First-principles data

## scission of surface-bound Ru(C2H5)(CO) into surface-bound Ru(C2H5) and CO on Ru(0001)
harmonic transition-state theory on optB88-vdW//rev-vdW-DF2 results
remark: the same calculation in rev-vdW-DF2 missed its lab check on barriers
log10 of the forward rate constant in s⁻¹ at 200 °C: 10.5
log10 of the forward rate constant in s⁻¹ at 300 °C: 11.0
log10 of the forward rate constant in s⁻¹ at 400 °C: 11.4
base-10 logarithm of the per-site reverse rate constant in s⁻¹ at 300 °C and unit coverages: 9.1

## the reaction MoOF4* + H* → MoOF3* + HF* on Mo(110)
harmonic transition-state theory on rev-vdW-DF2 results
remark: this method missed its lab check on barriers; the saddle is only one stage's, and another may be higher; DFT didn't follow the whole path
200 °C forward rate constant per site at unit coverages, log10(k/s⁻¹): -2.3
300 °C forward rate constant per site at unit coverages, log10(k/s⁻¹): 0.4
400 °C forward rate constant per site at unit coverages, log10(k/s⁻¹): 2.3
base-10 logarithm of the per-site reverse rate constant in s⁻¹ at 300 °C and unit coverages: 8.4